DFT results

At the LDA level, orthorhombic SnGe2SiO8 (No. 65) (-0.8% uniaxial strain along [010]) shows a mean electron effective mass of 0.26 m_e.